Simulation summary

formula, symmetry, system, method, remark, K_0 [GPa], measured
CuAlS2, "P42/m, tetragonal", -, DFT-PBEsol, -, 14, "CuAlS2 (chalcopyrite, I-42d): bulk modulus 94 GPa"
CdY2GaO, "P4/mmm, tetragonal", -, DFT-PBEsol, -, 84, -
Tl2BiSbO8, "Immm, orthorhombic", -, MACE-MPA-0 (machine-learned potential), doubtful: the cell is unstable against strain in DFT, 100, -
ZnHg4Se2Te3, "I-4m2, tetragonal", lattice fixed to that of CdHg4Se2Te3, SevenNet-l3i5 (machine-learned potential), -, 32, -